First-principles data

DFT-LDA run on TiIrP [P31m, #157], point defect S_P (9-fold site), site fraction 1/9 (remark: doubtful: it includes the strain energy of another functional's geometry) finished: substitutional energy = 0.53 eV